ωB97M-V//r²SCAN+rVV10 gives the reaction Ga* + 3 F* + Hdmae(g) → Ga vacancy + GaF2(dmae)(g) + HF(g) (dmae = 2-dimethylaminoethoxide) at a top Ga atom (originally bonded to 5 F) on 5-fold site on the GaF$_{3}$(01$\bar{1}$2) surface (2.01 nm² surface cell) (remark: r2SCAN+rVV10 missed its lab check on which materials etch) an overall energy of reaction per atom etched of 3.48 eV. ωB97M-V//r²SCAN+rVV10 predicts that the reaction Al* + 3 F* + 2 HBr(g) → Al vacancy + AlFBr2(g) + 2 HF(g) at a top Al atom (originally bonded to 6 F) on α-AlF$_{3}$(01$\bar{1}$2), six-coordinated site (1.92 nm² surface cell) (remark: r2SCAN+rVV10 missed its lab check on which materials etch) has an overall energy of reaction per atom etched of 5.96 eV. rev-vdW-DF2//r²SCAN+rVV10 predicts that the reaction Zn* + 2 F* + 2 PMe3(g) → Zn vacancy + ZnF2(PMe3)2(g) at a top Zn atom (originally bonded to 5 F) on (110) ZnF$_{2}$ surface (1.65 nm² surface cell) (remark: not checked against measurements) has an overall energy of reaction per atom etched of 1.35 eV. ωB97M-V//r²SCAN+rVV10 gives the reaction Ba* + 2 F* + 2 HCl(g) → Ba vacancy + BaCl2(g) + 2 HF(g) at a top Ba atom (originally bonded to 7 F) on BaF2(111) (1.48 nm² cell) (remark: r2SCAN+rVV10 missed its lab check on which materials etch) an overall energy of reaction per atom etched of 5.64 eV. rev-vdW-DF2//r²SCAN+rVV10 gives the etch reaction MgF2(s) + 2 CH3COOH(g) → Mg(CH3COO)2(g) + 2 HF(g) of MgF$_{2}$ in its bulk form (P42/mnm) (remark: only r2SCAN+rVV10 has a lab check's verdict) an overall energy of reaction per atom etched of 3.05 eV. r²SCAN+rVV10 predicts that the etch reaction 1/2 Fe2O3(s) + 3 CH3OH(g) → Fe(OCH3)3(g) + 1.5 H2O(g) of Fe$_{2}$O$_{3}$ in its bulk form (R-3c) has an overall energy of reaction per atom etched of 2.13 eV. r²SCAN+rVV10 gives the reaction Zr* + 4 F* + 4 SiBr4(g) → ZrBr4(g) + 4 SiFBr3(g) at the added Zr atom (originally bonded to 6 F) on β-ZrF$_{4}$(100) with one extra ZrF$_{4}$ unit (1.54 nm² surface cell) (remark: this method missed its lab check on which materials etch) an overall energy of reaction per atom etched of 0.53 eV. HSE06-D3(BJ)//r²SCAN+rVV10 gives the etch reaction MgO(s) + 2 HCl(g) + PEt3(g) → MgCl2(PEt3)(g) + H2O(g) of MgO in its bulk form (Fm-3m) (remark: only r2SCAN+rVV10 has a lab check's verdict) an overall energy of reaction per atom etched of 0.29 eV. HSE06-D3(BJ)//r²SCAN+rVV10 predicts that the reaction Hf* + 4 F* + 2 Sn(acac)2(g) → Hf vacancy + HfF2(acac)2(g) + 2 SnF(acac)(g) at a top Hf atom (originally bonded to 6 F) on amorphous form of HfOF$_{2}$ (1.39 nm² surface cell) (remark: r2SCAN+rVV10 missed its lab check on which materials etch; one site of one small amorphous model) has an overall energy of reaction per atom etched of 1.53 eV. RPBE//r²SCAN+rVV10 gives the etch reaction CuCl(s) + HBr(g) → CuBr(g) + HCl(g) of CuCl in its bulk form (F-43m) (remark: only r2SCAN+rVV10 has a lab check's verdict) an overall energy of reaction per atom etched of 1.13 eV. ωB97M-V//r²SCAN+rVV10 gives the reaction Sn* + 4 F* + 2 SiI4(g) → Sn vacancy + SnF2I2(g) + 2 SiFI3(g) at a top Sn atom (originally bonded to 6 F) on (001) SnF$_{4}$ surface (1.65 nm² surface cell) (remark: r2SCAN+rVV10 missed its lab check on which materials etch) an overall energy of reaction per atom etched of 1.74 eV. r²SCAN+rVV10 gives the etch reaction LaCl3(s) + DME(g) → LaCl3(DME)(g) (DME = 1,2-dimethoxyethane) of bulk LaCl3 (P63/m) an overall energy of reaction per atom etched of 1.64 eV. ωB97M-V//r²SCAN+rVV10 gives the reaction Pb* + 2 F* + CO(g) → Pb vacancy + PbF2(CO)(g) at a top Pb atom (originally bonded to 7 F) on β-PbF$_{2}$ (111) surface (1.35 nm² surface cell) (remark: not checked against measurements; the vacancy's form may be peculiar to r2SCAN+rVV10) an overall energy of reaction per atom etched of 2.71 eV. HSE06-D3(BJ)//r²SCAN+rVV10 predicts that the reaction Zr* + 4 F* + 2 NMe3(g) → Zr vacancy + ZrF4(NMe3)2(g) at a top Zr atom (originally bonded to 6 F) on β-ZrF4(100) (1.54 nm² cell) (remark: not checked against measurements) has an overall energy of reaction per atom etched of 1.14 eV. RPBE//r²SCAN+rVV10 predicts that the reaction Al* + 3 F* + 3 CH3SH(g) → Al vacancy + Al(SCH3)3(g) + 3 HF(g) at a top Al atom (originally bonded to 3 O and 3 F) on fluorinated α-phase Al$_{2}$O$_{3}$(0001) with 15.3 F per square nanometre (1.37 nm² surface cell) (remark: r2SCAN+rVV10 missed its lab check on which materials etch) has an overall energy of reaction per atom etched of 4.67 eV. HSE06-D3(BJ)//r²SCAN+rVV10 predicts that the reaction Y* + 3 F* + HCl(g) → YF2Cl(g) + HF(g) at the added Y atom (originally bonded to 6 F) on YF3(010) with one added YF3 unit (1.66 nm² cell) (remark: r2SCAN+rVV10 missed its lab check on which materials etch) has an overall energy of reaction per atom etched of 3.27 eV.